Within r2SCAN, amorphous In-Ga-Zn-O (In:Ga:Zn = 10:1:1) (non-defective) (remark: such values missed their lab check; a learned potential made the glass) is found to have a mean size of the quadrupole coupling C_Q of ¹⁷O (mean over 7 quenched samples) of 3.10 MHz, a mean size of the quadrupole coupling C_Q of ¹⁷O (lowest of 7 quenched samples) of 2.95 MHz, a mean size of the quadrupole coupling C_Q of ¹⁷O (highest of 7 quenched samples) of 3.32 MHz, a scatter (1σ) of the mean size of the quadrupole coupling C_Q of ¹⁷O (over 7 quenched samples) of 0.12 MHz, a mean size of the quadrupole coupling C_Q of ⁶⁷Zn (mean over 7 quenched samples) of 21.6 MHz and a mean size of the quadrupole coupling C_Q of ⁶⁷Zn (lowest of 7 quenched samples) of 15.8 MHz.
The 102 O atoms in amorphous In-Ga-Zn-O (In:Ga:Zn = 2:3:1) (pristine structure from quench run 8) was studied in LAK on r2SCAN geometries (remark: such values missed their lab check; a learned potential made the glass), where its mean size of the quadrupole coupling C_Q of ¹⁷O (over all) equals 3.97 MHz, its mean size of the quadrupole coupling C_Q of ¹⁷O (over the 63 bonded to 3 metals) equals 4.70 MHz and its mean size of the quadrupole coupling C_Q of ¹⁷O (over the 39 bonded to 4 metals) equals 2.80 MHz.
The 102 O atoms in amorphous In-Zn oxide (In:Zn = 5:1) (defect-free, quenched sample 3) was studied in LAK on r2SCAN geometries (remark: such values missed their lab check; a learned potential made the glass), where its mean size of the quadrupole coupling C_Q of ¹⁷O (over all) equals 2.66 MHz, its mean size of the quadrupole coupling C_Q of ¹⁷O (over the 27 bonded to 3 metals) equals 3.95 MHz and its mean size of the quadrupole coupling C_Q of ¹⁷O (over the 73 bonded to 4 metals) equals 2.20 MHz.
The 90 O atoms in amorphous In-Ga-Zn oxide (In:Ga:Zn = 1:1:2) (defect-free, quenched sample 7) was studied in r2SCAN with semicore states (remark: such values missed their lab check; a learned potential made the glass), where its mean size of the quadrupole coupling C_Q of ¹⁷O (over all) equals 3.54 MHz, its mean size of the quadrupole coupling C_Q of ¹⁷O (over the 40 bonded to 3 metals) equals 4.83 MHz and its mean size of the quadrupole coupling C_Q of ¹⁷O (over the 49 bonded to 4 metals) equals 2.47 MHz.
The 108 O atoms in amorphous In-Ga-O with In:Ga = 1:2 (pristine structure from quench run 8) was studied in r2SCAN with semicore states (remark: such values missed their lab check; a learned potential made the glass), where its mean size of the quadrupole coupling C_Q of ¹⁷O (over all) equals 4.81 MHz, its mean size of the quadrupole coupling C_Q of ¹⁷O (over the 3 bonded to 2 metals) equals 4.72 MHz, its mean size of the quadrupole coupling C_Q of ¹⁷O (over the 87 bonded to 3 metals) equals 5.21 MHz and its mean size of the quadrupole coupling C_Q of ¹⁷O (over the 18 bonded to 4 metals) equals 2.94 MHz.
The 96 O atoms in amorphous In-Zn-O with In:Zn = 2:1 (pristine structure from quench run 8) was studied in LAK on r2SCAN geometries (remark: such values missed their lab check; a learned potential made the glass), where its mean size of the quadrupole coupling C_Q of ¹⁷O (over all) equals 2.63 MHz, its mean size of the quadrupole coupling C_Q of ¹⁷O (over the 23 bonded to 3 metals) equals 4.12 MHz and its mean size of the quadrupole coupling C_Q of ¹⁷O (over the 73 bonded to 4 metals) equals 2.16 MHz.
Within r2SCAN with semicore states, the 102 O atoms in amorphous Ga-Zn-O with Ga:Zn = 5:1 (pristine structure from quench run 7) (remark: such values missed their lab check; a learned potential made the glass) is found to have a mean size of the quadrupole coupling C_Q of ¹⁷O (over all) of 5.24 MHz, a mean size of the quadrupole coupling C_Q of ¹⁷O (over the 92 bonded to 3 metals) of 5.44 MHz and a mean size of the quadrupole coupling C_Q of ¹⁷O (over the 9 bonded to 4 metals) of 3.17 MHz.